Simulation summary

At the HSE06 on r²SCAN+rVV10 geometries level, polar orthorhombic (Pca21) ZrO2 with Al on 6.25% of the cation sites and compensating vacancies on 1.56% of the O sites ((111) film at +1% biaxial strain, one quasi-random Zr30Al2O63 cell, uniform polarization reversal through the tetragonal structure) (remark: not checked against measurements; the reversed state isn't stable) shows a barrier to reach the tetragonal phase of 15.3 meV per formula unit. According to r²SCAN+rVV10, polar orthorhombic (Pca21) ZrO2 with Gd on 12.5% of the cation sites, Ti on 6.25% of the cation sites and compensating vacancies on 3.12% of the O sites (stress-free, one quasi-random Zr26Gd4Ti2O62 cell, uniform polarization reversal through the tetragonal structure) (remark: not checked against measurements; the polar phase is strongly distorted; the tetragonal structure is distorted; the reversed state isn't stable) has a barrier to reach the tetragonal phase of 26.0 meV per formula unit. According to r²SCAN+rVV10, Gd–Ti co-doped polar o-phase Hf₀.₅Zr₀.₅O₂ (Pca2_1) with Gd on 12.5% and Ti on 6.25% of cation sites, compensated by vacancies on 3.12% of O sites (stress-free, single Hf₁₃Zr₁₃Gd₄Ti₂O₆₂ special quasirandom structure, collective polarization reversal through the nonpolar tetragonal intermediate) (remark: not checked against measurements; the polar phase is strongly distorted; the tetragonal structure is distorted; the reversed state isn't stable) has a barrier to reach the tetragonal phase of 32.0 meV per formula unit. According to r²SCAN+rVV10, polar Pca2₁ ZrO₂ containing Al on 6.25% of cation sites together with compensating O-site vacancies on 1.56% of O sites (stress-free, single Zr₃₀Al₂O₆₃ special quasirandom structure, collective polarization reversal through the nonpolar tetragonal intermediate) (remark: not checked against measurements; the reversed state isn't stable) has a barrier to reach the tetragonal phase of 10.9 meV per formula unit. At the HSE06 on r²SCAN+rVV10 geometries level, polar Pca2₁ Hf₀.₅Zr₀.₅O₂ containing Nd on 18.8% of cation sites together with compensating O-site vacancies on 4.69% of O sites (stress-free, single Hf₁₃Zr₁₃Nd₆O₆₁ special quasirandom structure, collective polarization reversal through the nonpolar tetragonal intermediate) (remark: not checked against measurements; the polar phase is strongly distorted; the tetragonal structure is distorted; the reversed state isn't stable) shows a barrier to reach the tetragonal phase of 7.4 meV per formula unit. At the r²SCAN+rVV10 level, polar orthorhombic (Pca21) Hf0.5Zr0.5O2 with Ge on 6.25% of the cation sites and uncompensated vacancies on 3.12% of the O sites (stress-free, one quasi-random Hf15Zr15Ge2O62 cell, uniform polarization reversal through the tetragonal structure) (remark: not checked against measurements; the tetragonal structure is distorted; the reversed state isn't stable) shows a barrier to reach the tetragonal phase of 29.9 meV per formula unit. According to HSE06 on r²SCAN+rVV10 geometries, polar Pca2₁ Hf₀.₅Zr₀.₅O₂ containing Er on 18.8% of cation sites together with compensating O-site vacancies on 4.69% of O sites (stress-free, single Hf₁₃Zr₁₃Er₆O₆₁ special quasirandom structure, collective polarization reversal through the nonpolar tetragonal intermediate) (remark: not checked against measurements; the polar phase is strongly distorted; a more distorted form of the stress-free polar phase is lower; the tetragonal structure is distorted; the reversed state isn't stable) has a barrier to reach the tetragonal phase of 4.4 meV per formula unit. At the HSE06 on r²SCAN+rVV10 geometries level, polar Pca2₁ ZrO₂ containing Ba on 3.12% of cation sites together with compensating O-site vacancies on 1.56% of O sites ((001) film, 0% biaxial strain, Zr₃₁BaO₆₃ SQS cell, homogeneous polarization switching via the tetragonal phase) (remark: not checked against measurements; the reversed state isn't stable) shows a barrier to reach the tetragonal phase of 37.7 meV per formula unit. At the r²SCAN+rVV10 level, Gd–Ce co-doped polar o-phase HfO₂ (Pca2_1) with Gd on 12.5% and Ce on 6.25% of cation sites, compensated by vacancies on 3.12% of O sites (stress-free, single Hf₂₆Gd₄Ce₂O₆₂ special quasirandom structure, collective polarization reversal through the nonpolar tetragonal intermediate) (remark: not checked against measurements; the polar phase is strongly distorted; the tetragonal structure is distorted; the reversed state isn't stable) shows a barrier to reach the tetragonal phase of 14.7 meV per formula unit. At the r²SCAN+rVV10 level, Al–Ce co-doped polar o-phase Hf₀.₅Zr₀.₅O₂ (Pca2_1) with Al on 12.5% and Ce on 6.25% of cation sites, compensated by vacancies on 3.12% of O sites (stress-free, single Hf₁₃Zr₁₃Al₄Ce₂O₆₂ special quasirandom structure, collective polarization reversal through the nonpolar tetragonal intermediate) (remark: not checked against measurements; the tetragonal structure is distorted; the reversed state isn't stable) shows a barrier to reach the tetragonal phase of 11.5 meV per formula unit. At the r²SCAN+rVV10 level, polar Pca2₁ ZrO₂ containing Bi on 12.5% of cation sites together with compensating O-site vacancies on 3.12% of O sites (stress-free, single Zr₂₈Bi₄O₆₂ special quasirandom structure, collective polarization reversal through the nonpolar tetragonal intermediate) (remark: not checked against measurements; the tetragonal structure is distorted; the reversed state isn't stable) shows a barrier to reach the tetragonal phase of 21.4 meV per formula unit. According to HSE06 on r²SCAN+rVV10 geometries, polar Pca2₁ HfO₂ containing Mg on 9.38% of cation sites together with compensating O-site vacancies on 4.69% of O sites (stress-free, single Hf₂₉Mg₃O₆₁ special quasirandom structure, collective polarization reversal through the nonpolar tetragonal intermediate) (remark: not checked against measurements; the tetragonal structure is distorted; the reversed state isn't stable) has a barrier to reach the tetragonal phase of 23.7 meV per formula unit. According to r²SCAN+rVV10, Gd–Ga co-doped polar o-phase Hf₀.₅Zr₀.₅O₂ (Pca2_1) with Gd on 6.25% and Ga on 6.25% of cation sites, compensated by vacancies on 3.12% of O sites (stress-free, single Hf₁₄Zr₁₄Gd₂Ga₂O₆₂ special quasirandom structure, collective polarization reversal through the nonpolar tetragonal intermediate) (remark: not checked against measurements; the reversed state isn't stable) has a barrier to reach the tetragonal phase of 10.4 meV per formula unit. According to HSE06 on r²SCAN+rVV10 geometries, polar Pca2₁ HfO₂ containing Sr on 9.38% of cation sites together with compensating O-site vacancies on 4.69% of O sites (stress-free, single Hf₂₉Sr₃O₆₁ special quasirandom structure, collective polarization reversal through the nonpolar tetragonal intermediate) (remark: not checked against measurements; the polar phase is strongly distorted; the tetragonal structure is distorted; the reversed state isn't stable) has a barrier to reach the tetragonal phase of 0.4 meV per formula unit.